DFT results

H6 K1 Rh1 Sr1 (110) surface (No. 216), 8.1 Å slab; HSE06; surface energy γ 0.41 J m⁻²
Y2Cu2Ga (Cmmm), (110) surface, 11.6 Å film; SevenNet-l3i5 (machine-learned potential); surface energy γ 0.99 J m⁻²
Cd2 Mg1 S1 Se2 (112̄0) surface (No. 156), 7.8 Å slab; HSE06 (remark: doubtful: it includes the strain energy of another functional's geometry); surface energy γ 0.48 J m⁻²
Mg5 Zr4 (110) surface (No. 139), 13.9 Å slab; PBEsol; surface energy γ 1.92 J m⁻²
UBi2O6 (P-3m1), (11-20) surface, 5.8 Å film; HSE06; surface energy γ 0.39 J m⁻²
SrCaGa2 (Amm2), (010) surface, 8.2 Å film; HSE06 (remark: doubtful: it includes the strain energy of another functional's geometry); surface energy γ 0.66 J m⁻²
Nb2CuAl3 (P63/mmc), (10-10) surface, 8.8 Å film; PET-OMat-S (machine-learned potential); surface energy γ 1.90 J m⁻²
Au1 Mg8 Rh2 (001) surface (No. 12), 6.2 Å slab; BEEF-vdW (remark: doubtful: it includes the strain energy of another functional's geometry); surface energy γ 1.12 J m⁻²
Bi1 Cs2 F6 (111) surface (No. 225), 5.4 Å slab; HSEsol (remark: doubtful: it includes the strain energy of another functional's geometry); surface energy γ 0.06 J m⁻²
Ta₂AlC MAX phase (112̄0) surface (No. 194), 7.7 Å slab; r2SCAN; surface energy γ 2.99 J m⁻²
O1 Sn2 Ti6 (111) surface (No. 225), 4.8 Å slab; LDA (remark: doubtful: it includes the strain energy of another functional's geometry); surface energy γ 1.96 J m⁻²
Zn1 Zr5 (110) surface (No. 123), 8.9 Å slab; SG4 (remark: doubtful: it includes the strain energy of another functional's geometry); surface energy γ 1.70 J m⁻²